YSI (Pmmn), ultrathin sheet, 1L nanosheet by LDA => computed direct band gap 2.653 eV
ordered Hg0.4Zn0.6S0.4Te0.6 (Imm2), (0 1 0) face, 6.4 Å thick by HSE06 => computed direct band gap 1.233 eV
Li2O (Pnma), (0 0 1) face, 8.7 Å thick by HSE12s => computed direct band gap 3.983 eV
SiSb2Te4 (R-3m), ultrathin sheet, 2 monolayers by HSE06 => computed direct band gap 0.695 eV, hole effective mass (harmonic mean over directions) 0.222 m₀
RbGaSbH (P3m1) by PBEsol => computed direct band gap 0.705 eV
Ag2HgSnS3Te (Cm), (010) surface, 4.1 Å film by HISS => computed direct band gap 2.317 eV
ordered Hg0.5Zn0.5Se (Pna21), (1 0 0) face, 3.6 Å thick by PBEsol => computed direct band gap 1.435 eV
In5N4P (R3m), (11-20) face, 5.4 Å thick by HSE06 => computed direct band gap 1.338 eV